Computed values

rigid-ion Morse (force field) predicts that Mg2Zn3O5 (R3m) has a frequency of the lowest Γ-point optical mode (negative values denote imaginary frequencies) of 54.07 1/cm.
r²SCAN predicts that TaSnSe2 (P-6m2) (-1.5% uniaxial strain along [1-100]) has a ⟨ε_⊥⟩ of 0.320 %.
GFN1-xTB (tight binding) gives PtNi2Si4 (R-3m) (at 3 GPa) a volume of 15 Å³ per atom.
GFN1-xTB (tight binding) predicts that In3Al2P5 (Imm2) has a Debye characteristic temperature from elastic data of 321.4 K.